1. CdHgZn2Te4 (Pm), +2.4% biaxial strain in the (001) plane, other dimensions held: PBEsol half-trace of the in-plane stress tensor (compression negative) 2.271 GPa
2. CdMg2Zr (P4/mmm, No. 123): r²SCAN (remark: doubtful: differences from other cells or methods may come from unequal k-meshes, smearings or other settings) bulk modulus 67 GPa
3. CsO4OsRb (I-4, No. 82): SCAN+rVV10 volume 26 Å^3/atom
4. IrPt (R-3m, No. 166): HSE06 density of electronic states g(E) within roughly 0.2 eV on either side of the Fermi level 0.883 states/eV per atom, mean carrier speed at the Fermi energy 6.904 10⁵ m/s